Computed values

Al3PAs2 (P3m1, #156) was studied in GW (G0W0 from PBE), where its theoretical bandgap energy equals 2.1 eV.